DFT results

HSE predicts that ordered Zn0.5Mg0.5 (space group R-3m, No. 166) has a cell volume per atom of 19.1 A^3/atom. GGA-PBEsol gives Al3 Rh1 Ti2 (space group P3m1, No. 156) a compression modulus of 118 GPa. HSE06+BSE gives Ca1 O5 Sn2 (space group Cmcm, No. 63) a refractive index at 589 nm including excitonic effects of 1.974. r²SCAN predicts that Ni2 Si2 V1 (space group I4/mmm, No. 139) has a ρ_calc of 6.086 g cm⁻³, a mean distance to the closest neighbouring atom of 2.332 Å, a lattice parameter a of 3.466 Å, a length of lattice vector c of 10.20 Å and an average distance from the V site to its 16 nearest neighbors of 2.891 Å. Stillinger-Weber (force field) gives Cd1 Se6 Zn5 (space group P-4m2, No. 115) a cell volume per atom of 23.5 A^3/atom. r2SCAN+D4 gives ordered CaBr0.5Cl3.5 (space group P1, No. 1) (remark: doubtful) an electron effective mass of 1.28 m_0. GGA-PBEsol gives Rh1 Ru5 (space group P-62m, No. 189) a ρ_ab (phonon-limited, 300 K) of 11.61 μΩ-cm, a c-axis electron-phonon resistivity at 300 K of 8.366 μΩ-cm, an electron-phonon coupling constant λ of 0.428 and a mean free path of electrons at 300 K of 7.537 nm. r²SCAN predicts that Ag3 Co1 (space group I4/mmm, No. 139) (remark: not the ground state; doubtful: differences from other cells or methods may come from unequal k-meshes, smearings or other settings) has a lowest zone-centre optic mode frequency (negative when imaginary) of 104.8 cm-1. PET-OMAD-S (machine-learned potential) predicts that Au1 In1 Zr1 (space group Cmcm, No. 63) has a lowest zone-centre optic mode frequency (negative when imaginary) of 73.59 cm-1. MACE-MPA-0 (machine-learned potential) gives C1 Ni1 Pt1 Y2 (space group P4/mmm, No. 123) a lowest zone-centre optic mode frequency (negative when imaginary) of 41.65 cm-1. HSE predicts that ordered In0.125Ga0.875Sb (space group R3m, No. 160) has a calculated band gap of 0.47 eV. GGA-PBEsol gives C15 HfNi2 (space group Fd-3m, No. 227) (remark: doubtful) an electron-phonon coupling constant λ of 0.705.